First-principles data

When Pb5Zr4TiO15 (PZT 80/20) (Cm, monoclinic) is calculated with r2SCAN (remark: signs depend on the cell's orientation), the piezoelectric strain coefficient (d11) is 27.7 pC/N, the piezoelectric strain coefficient (d12) is 7.2 pC/N, the piezoelectric strain coefficient (d13) is -22.3 pC/N, the piezoelectric strain coefficient (d15) is 10.7 pC/N, the piezoelectric strain coefficient (d24) is -41.7 pC/N and the piezoelectric strain coefficient (d26) is 121 pC/N.
When Sr2MgBiP (Cmc21, orthorhombic) is calculated with r2SCAN+rVV10 and r2SCAN (remark: signs depend on the cell's orientation), the piezoelectric strain coefficient (d15) is -5.0 pC/N, the piezoelectric strain coefficient (d24) is -12.3 pC/N, the piezoelectric strain coefficient (d31) is 0.6 pC/N, the piezoelectric strain coefficient (d32) is -9.7 pC/N and the piezoelectric strain coefficient (d33) is 12.6 pC/N.